Computed values

Calculations on tetragonal InGa$_{9}$Sn$_{2}$ (P4/mmm, #123) with r²SCAN yield an unscreened plasma energy of the conduction electrons of 8.65 eV, a lowest of the three principal unscreened plasma energies of 6.41 eV, a lowest plasmon frequency of 13.36 eV, a Q$_{LSP}$ (−ε′/ε″) at 633 nm of 2.3, a fraction of incident sunlight absorbed by an opaque specimen of 11 % and a VLT (10 nm film) of 10 %.

Calculations on hexagonal Zr$_{4}$AuC$_{2}$Sb (P-6m2, #187) with r²SCAN yield an unscreened plasma energy of the conduction electrons of 3.63 eV, a lowest of the three principal unscreened plasma energies of 2.65 eV, a lowest plasmon frequency of 16.21 eV, a Q$_{LSP}$ (−ε′/ε″) at 633 nm of 0.14, a fraction of incident sunlight absorbed by an opaque specimen of 43 % and a VLT (10 nm film) of 34 %.

With r²SCAN, we obtain for orthorhombic MgZnGe (Pnma, #62) an unscreened plasma energy of the conduction electrons of 3.12 eV, a lowest of the three principal unscreened plasma energies of 2.82 eV, a lowest plasmon frequency of 14.47 eV, a fraction of incident sunlight absorbed by an opaque specimen of 46 %, a VLT (10 nm film) of 10 % and a bandwidth of hyperbolic dispersion of 0.00 eV.

Calculations on LuRhIn (Pnma) with r²SCAN yield an unscreened plasma energy of the conduction electrons of 3.91 eV, a lowest of the three principal unscreened plasma energies of 2.73 eV, a lowest plasmon frequency of 13.72 eV, a fraction of incident sunlight absorbed by an opaque specimen of 41 %, a VLT (10 nm film) of 25 % and a bandwidth of hyperbolic dispersion of 0.00 eV.

With r²SCAN, we obtain for Nb5Pd4Pt (P4/mmm) an unscreened plasma energy of the conduction electrons of 6.09 eV, a lowest of the three principal unscreened plasma energies of 5.24 eV, a lowest plasmon frequency of 12.14 eV, a Q$_{LSP}$ (−ε′/ε″) at 633 nm of 0.60, a fraction of incident sunlight absorbed by an opaque specimen of 33 % and a VLT (10 nm film) of 21 %.

With r²SCAN, we obtain for orthorhombic Ta$_{2}$FeNi (Amm2, #38) an unscreened plasma energy of the conduction electrons of 2.33 eV, a lowest of the three principal unscreened plasma energies of 1.89 eV, a lowest plasmon frequency of 18.93 eV, a fraction of incident sunlight absorbed by an opaque specimen of 41 %, a VLT (10 nm film) of 17 % and a bandwidth of hyperbolic dispersion of 0.00 eV.

Calculations on tetragonal Ta$_{5}$GaGe$_{2}$ (I4/mcm, #140) with r²SCAN yield an unscreened plasma energy of the conduction electrons of 3.05 eV, a lowest of the three principal unscreened plasma energies of 2.75 eV, a lowest plasmon frequency of 20.70 eV, a fraction of incident sunlight absorbed by an opaque specimen of 46 %, a VLT (10 nm film) of 21 % and a bandwidth of hyperbolic dispersion of 0.00 eV.

Calculations on cubic YMgIrPd (F-43m, #216) with r²SCAN yield an unscreened plasma energy of the conduction electrons of 3.62 eV, a lowest plasmon frequency of 12.63 eV, a Q$_{LSP}$ (−ε′/ε″) at 633 nm of 0.88, a fraction of incident sunlight absorbed by an opaque specimen of 32 %, a VLT (10 nm film) of 35 % and an average interband ε₂ between 800 and 2500 nm of 58.

Calculations on cubic ScPd$_{2}$Sb (Fm-3m, #225) with r²SCAN yield an unscreened plasma energy of the conduction electrons of 3.44 eV, a lowest plasmon frequency of 13.37 eV, a Q$_{LSP}$ (−ε′/ε″) at 633 nm of 0.36, a fraction of incident sunlight absorbed by an opaque specimen of 49 %, a VLT (10 nm film) of 31 % and an average interband ε₂ between 800 and 2500 nm of 19.

With r²SCAN, we obtain for cubic NiIrZnSn (F-43m, #216) an unscreened plasma energy of the conduction electrons of 6.43 eV, a lowest plasmon frequency of 18.35 eV, a Q$_{LSP}$ (−ε′/ε″) at 633 nm of 0.16, a fraction of incident sunlight absorbed by an opaque specimen of 40 %, a VLT (10 nm film) of 35 % and an average interband ε₂ between 800 and 2500 nm of 14.

With r²SCAN, we obtain for hexagonal Ru$_{7}$B$_{3}$ (P6$_{3}$mc, #186) an unscreened plasma energy of the conduction electrons of 2.67 eV, a lowest of the three principal unscreened plasma energies of 2.47 eV, a lowest plasmon frequency of 8.29 eV, a Q$_{LSP}$ (−ε′/ε″) at 633 nm of 0.59, a fraction of incident sunlight absorbed by an opaque specimen of 30 % and a VLT (10 nm film) of 17 %.

With r²SCAN, we obtain for cubic MnFeIrAl (F-43m, #216) an unscreened plasma energy of the conduction electrons of 3.52 eV, a lowest plasmon frequency of 19.91 eV, a fraction of incident sunlight absorbed by an opaque specimen of 45 %, a VLT (10 nm film) of 21 % and an average interband ε₂ between 800 and 2500 nm of 31.

Calculations on La2Sc2As2O (I4/mmm) with r²SCAN yield an unscreened plasma energy of the conduction electrons of 2.72 eV, a lowest of the three principal unscreened plasma energies of 1.96 eV, a lowest plasmon frequency of 13.42 eV, a Q$_{LSP}$ (−ε′/ε″) at 633 nm of 0.26, a fraction of incident sunlight absorbed by an opaque specimen of 55 % and a VLT (10 nm film) of 60 %.

With r²SCAN, we obtain for cubic ScNbRu$_{2}$ (Fm-3m, #225) an unscreened plasma energy of the conduction electrons of 2.86 eV, a lowest plasmon frequency of 11.19 eV, a fraction of incident sunlight absorbed by an opaque specimen of 43 %, a VLT (10 nm film) of 15 % and an average interband ε₂ between 800 and 2500 nm of 40.

With r²SCAN, we obtain for rhombohedral Ta$_{4}$C$_{3}$ (R3m, #160) an unscreened plasma energy of the conduction electrons of 2.09 eV, a lowest of the three principal unscreened plasma energies of 1.83 eV, a lowest plasmon frequency of 23.54 eV, a fraction of incident sunlight absorbed by an opaque specimen of 44 %, a VLT (10 nm film) of 23 % and a bandwidth of hyperbolic dispersion of 0.00 eV.

Calculations on tetragonal Sc$_{4}$PtAl$_{3}$ (P4/mmm, #123) with r²SCAN yield an unscreened plasma energy of the conduction electrons of 3.35 eV, a lowest of the three principal unscreened plasma energies of 2.49 eV, a lowest plasmon frequency of 14.08 eV, a Q$_{LSP}$ (−ε′/ε″) at 633 nm of 0.15, a fraction of incident sunlight absorbed by an opaque specimen of 43 % and a VLT (10 nm film) of 22 %.